compound, space group, case, functional, remark, result
Ca7Cu16CrS16(001), C2/m, -, DFT-r2SCAN, may be polar, surface energy γ 0.4 J/m²
strontium tellurate, P21/c, "neutral O vacancy (VO), O-rich regime", r²SCAN+rVV10, -, E_form 2.2 eV
CoIn3, P42/mnm, -, r²SCAN+rVV10, -, theoretical density 8.30 g cm⁻³; cohesive energy per atom 3.25 eV/atom; density of states at the Fermi level 0.22 per eV per atom
Ag2MgSiS4, I-42m, -, DFT-r2SCAN, -, theoretical density 3.80 g cm⁻³; energy relative to competing phases 29 meV/atom; cohesive energy per atom 3.75 eV/atom